Calculated properties

an isolated pair of neutral O and Xe atoms, lowest electronic state found, relative to the separate atoms by scalar-relativistic MP2 (remark: not checked against measurements) => pair interaction energy at an interatomic distance of 1.1 Å 43.40 eV, pair interaction energy at an interatomic distance of 1.2 Å 25.23 eV, pair interaction energy at an interatomic distance of 1.3 Å 14.27 eV, pair interaction energy at an interatomic distance of 1.4 Å 7.771 eV, pair interaction energy at an interatomic distance of 1.5 Å 4.004 eV, pair interaction energy at an interatomic distance of 1.6 Å 1.900 eV
freestanding 2H-phase WSe2 monolayer with one W atom replaced by Nb under 2% in-plane biaxial compression by hybrid DFT (HSE06) (remark: depends on the cell's size; not checked against measurements) => ΔHf of the neutral defect from bcc Nb and bcc W -0.73 eV
F on O's site in amorphous In2O3, charge -1, as a fluoride ion, with two electrons trapped near it, with F bonded to In at 2.20 Å, In at 2.23 Å, In at 2.44 Å by DFT (r2SCAN) (remark: a learned potential made the glass; in a larger cell the conduction band may take its electrons; the ion has left its site, so it's more like an interstitial near a neutral vacancy) => highest harmonic wavenumber of the defect with the host atoms frozen 364 cm⁻¹, Bader charge of that F -0.81 e
gas-phase EI fragmentation SbCl3(NH3) + e⁻ → [SbCl2(NH3)]⁺ + Cl + 2e⁻ by ωB97M-V//ωB97X-D3(BJ) (remark: not checked against measurements) => thermodynamic threshold (T = 0 K) 9.96 eV
amorphous In-Ga-Zn oxide (In:Ga:Zn = 5:1:6), O atom (bonded to 1 In and 3 Zn at 1.99 to 2.25 Å), defect-free, quenched sample 4 by LAK on r2SCAN geometries (remark: such values missed their lab check; a learned potential made the glass) => ¹⁷O C_Q -1.26 MHz
beta-silicon nitride, interstitial Au, charge 0, spin 1/2, about C3h symmetry, nucleus: N with 3 Si at 1.74 to 1.75 Å, 2.88 Å from the atom with the most spin, mean of 6 alike by hybrid DFT (HSE06) => integrated p spin density inside the atomic PAW sphere 0.016 electrons
gas-phase ion-pair formation e⁻ + Zr(NH2)2(NMe2)2 → Zr(NH2)2(NMe2)⁺ + NMe2⁻ + e⁻ by PBE0-D3(BJ)//ωB97X-D3(BJ) (remark: not checked against measurements) => thermodynamic threshold (T = 0 K) 8.66 eV
WCl5 on the fully Si–H terminated 4H-SiC(0001) surface, coverage 1.02 per nm², intact by r2SCAN+rVV10 => slab deformation energy 0.00 eV, adsorbate contribution to the deformation energy 0.00 eV, interaction energy of the deformed adsorbate and surface -0.36 eV, nonlocal dispersion contribution to the adsorption energy -0.30 eV, ZPE change on adsorption 0.01 eV, highest harmonic vibrational frequency of the adsorbate 421 cm⁻¹
SiOCH, modeled as methylated amorphous SiO2 with 2.8 Si-CH3 and 1.4 OH per nm², reaction Ru(tmm)(CO)3 → Ru(tmm)(CO)2* + CO (Ru(tmm)(CO)3 = tricarbonyl(trimethylenemethane)ruthenium) at a full inhibitor layer of 1,3-dimethylimidazol-2-ylidene (bound by IMe + H* → C5H9N2*; 0.7 per nm²), 1.45 nm² cell, gas at 10 Pa by transition-state theory on optB88-vdW//r2SCAN+rVV10 (remark: not checked against measurements; an unconfirmed saddle; one patch of a glass that a learned potential made; the slab may have a lower form; with estimated vibrations) => Arrhenius activation energy at 250 °C, relative to the adsorbed state 1.55 eV, log10[k(250 °C)/s⁻¹] for the adsorbed precursor state reacting -1.9, log kb (base 10, backward reaction, s⁻¹) at 250 °C 9.1, log10 of the reactive sticking probability at 250 °C -13.9
Al(CH3)3I adsorbed on Mo(110) by rev-vdW-DF2 (remark: an adsorbate has partly split; a pose with a barely broken bond is lower; some starts fell apart, so it may be short-lived) => d_min(I–Mo), adsorbate I to surface Mo 2.86 Å, r_max(Al–C), adsorbate-internal bonds 1.98 Å, length of the Al–I bond in the adsorbed state 3.19 Å
amorphous InGaZnO4 with 6.9 OH per nm², reaction O-H* + HfCl4 → O-HfCl3* + HCl (first ligand exchange), 1.16 nm² cell by HSE06-D3(BJ)//r2SCAN+rVV10 (remark: r2SCAN+rVV10 missed its lab check on barriers; a more strongly bound state lies off this path; one patch of a glass that a learned potential made) => surface reaction barrier from the adsorbed reactant, E_act 1.12 eV, overall energy barrier including desorption (largest rise from any state to a later one) 1.34 eV
gas-phase reaction PF3 + NH3 → PF2(NH2) + HF by ωB97M-V//PBE0-D3(BJ) (remark: not checked against measurements; the barrier from the reactants' complex may be much higher) => ΔH‡ (298 K), one step, relative to separated reactants 109.4 kJ/mol, GTS − ΣG(separated reactants) at 298 K and 1 bar, one step 152 kJ/mol, GTS − ΣG(separated reactants) at 500 K and 1 bar, one step 182 kJ/mol, GTS − ΣG(separated reactants) at 700 K and 1 bar, one step 210 kJ/mol
amorphous HfO2 with 6.7 OH per nm², tetrakis(ethylmethylamido)hafnium adsorbed on a full inhibitor layer of butylphosphonic acid (bound by BuPO3H2 + OH* → PC4H10O3* + H2O; 3.3 per nm²), less one molecule per cell,, 1.19 nm² cell, gas at 10 Pa by transition-state theory on optB88-vdW//r2SCAN+rVV10 (remark: not checked against measurements; one patch of a glass that a learned potential made; with estimated vibrations) => log10 θ_mol,eq (fractional, non-reactive) at 250 °C -0.3
wurtzite Al0.75Sc0.25N with 8.33% Zn and 8.33% Si on the cation sublattice, stress-free, one quasi-random Al28Sc12Si4Zn4N48 cell by DFT-LDA (remark: the same calculation in r2SCAN+rVV10 missed its lab check) => electromechanical coupling factor kt² 16.5 %
Pt2B in No. 194, r2SCAN structure by hybrid DFT (HSE06) (remark: the lattice has imaginary phonons at 295 K in one or more functionals) => Sharvin conductance per unit area through the (0001) plane 0.730 ×10¹⁵ S/m², Sharvin conductance per unit area through the (10-10) plane 0.857 ×10¹⁵ S/m², Sharvin conductance per unit area through the (11-20) plane 0.882 ×10¹⁵ S/m², Sharvin conductance per unit area through the (10-11) plane 0.860 ×10¹⁵ S/m²
substitutional Zn at a site 1.9 Å below the Pd(100) surface by RPBE on rescaled rev-vdW-DF2 geometries (remark: the same calculation in rev-vdW-DF2 missed its lab check on pure metals) => reaction energy ΔE for host + Zn(s) → Zn-substituted host + Pd(s) -1.52 eV, E_seg (vs. equivalent site 3.9 Å deep, negative when this site is preferred) -0.05 eV
reaction Rh(C2H4)2Cp(g) + 9/2 N2H4(g) → Rh(s) + 9 HCN(g) + 11 H2(g) by ωB97M-V with measured sublimation enthalpies (remark: this method missed its lab check) => reaction enthalpy ΔH at T = 298 K 6.40 eV
isolated neutral He–Kr diatomic system, lowest electronic state found by scalar-relativistic r2SCAN => ΔE from the lowest to the next-lowest electronic configuration found at R = 0.3 Å 0.61 eV, ΔE from the lowest to the next-lowest electronic configuration found at R = 0.35 Å 0.67 eV, ΔE from the lowest to the next-lowest electronic configuration found at R = 0.4 Å 0.76 eV, ΔE from the lowest to the next-lowest electronic configuration found at R = 0.45 Å 0.93 eV, ΔE from the lowest to the next-lowest electronic configuration found at R = 0.8 Å 0.65 eV, ΔE from the lowest to the next-lowest electronic configuration found at R = 0.9 Å 0.47 eV
HNMe2 adsorbed on fluorinated bixbyite Y2O3(111), with 3.1 bridging F per nm², coverage 0.52 per nm², intact by RPBE-D3//r2SCAN+rVV10 (remark: not checked against measurements) => Ead (negative values indicate attraction to the surface) -1.20 eV
GaSb in F-43m, interstitial He at the coherent twin boundary on (111), a rotation twin, charge 0 by DFT (r2SCAN) => helium Bader net charge at the most energetically favourable site within the fault -0.06 e, shortest interatomic distance from He at its lowest-energy position in the fault 2.809 Å, Q_Bader(He), far from the fault -0.07 e, nearest-neighbor distance of He far from the fault 2.696 Å, defect relaxation volume away from the fault, in the bulk-like region 4.4 Å3
ZB gallium arsenide, Ge-for-As substitution, charge -1, no free-carrier scattering by r2SCAN + T-matrix and Boltzmann transport (remark: this method missed its lab check on dopants that give free carriers; the defect's scattering is probably a little low; the change in the bonds probably reaches beyond the atoms calculated) => number density of defects degrading the 300 K lattice thermal conductivity by 10% 1.6e+20 cm^-3
SiH2CH3* -> SiHCH3* + H* on RhSi(011) with the MnP structure, Si-terminated, in the b < a < c setting by RPBE//rev-vdW-DF2 => Ea from the adsorbed reactant 0.18 eV
bond cleavage in N2H4* to yield NH2NH* and H* on Ru(0001) with an acetylacetonate adlayer of 2.5 ligands nm⁻², 1.59 nm² cell, acac: acetylacetonate by r2SCAN+rVV10//rev-vdW-DF2 (remark: the same calculation in rev-vdW-DF2 missed its lab check on clean surfaces' barriers; the barrier may be too high, as the path starts above the reactants' lowest state) => Ea from the adsorbed reactant 1.27 eV, Ea,rev (from separately adsorbed products) 0.82 eV
hydroxyl-covered (0001) face of alpha-Al2O3 bearing 15.3 bridged OH groups per square nanometre, F atom (in F3Sn; bonded to Sn; accepting an H bond from O; one of 3 alike) of reacted SnF4 (split into F3HOSn (with OH from the slab, on O) and F (on Al)), coverage 0.73 per nm² by r2SCAN ΔSCF on r2SCAN+rVV10 geometries (remark: not checked against measurements; other products may be lower) => F 1s CLS vs. Sn-bonded F in gas-phase SnF4 -3.55 eV, ΔBE_initial(F 1s) vs. F bonded to Sn in SnF4(g) -2.47 eV, final-state effect on the F 1s core-electron binding energy shift from F bonded to Sn in gaseous SnF4 -1.08 eV